Simulation summary

Compound & Space group & Case & Method & Remark & Result \\
\hline
GaN (gallium nitride) & - & Pt substitutional on Ga, defect conc. 1E20/cm3, q = -1, 2 unpaired e⁻, excl. free-carrier scattering & r2SCAN + T-matrix and Boltzmann transport & this method missed its lab check on dopants that give free carriers; the defect's scattering is probably a little low; leaves out scattering by the defect's spin or reorientation & average phonon-defect relaxation rate 1/τ at 1 THz, force-constant change only 2.1 ns⁻¹; average phonon-defect relaxation rate 1/τ at 1.5 THz, force-constant change only 25 ns⁻¹; average phonon-defect relaxation rate 1/τ at 2 THz, force-constant change only 350 ns⁻¹; average phonon-defect relaxation rate 1/τ at 3 THz, force-constant change only 59 ns⁻¹; average phonon-defect relaxation rate 1/τ at 4 THz, force-constant change only 79 ns⁻¹; average phonon-defect relaxation rate 1/τ at 6 THz, force-constant change only 67 ns⁻¹ \\
ZnInGaO4 & R3m & Li on Ga's site, ordered model, charge -2, no free-carrier scattering, 1e20 defects/cm³ & PBEsol (partly with r2SCAN force constants) + T-matrix and Boltzmann transport & the same calculation in r2SCAN missed its lab check on dopants that give free carriers; the defect's scattering is probably a little low; the real, disordered material conducts heat much less well & average phonon-defect relaxation rate 1/τ at 0.5 THz, force-constant change only 0.038 ns⁻¹ \\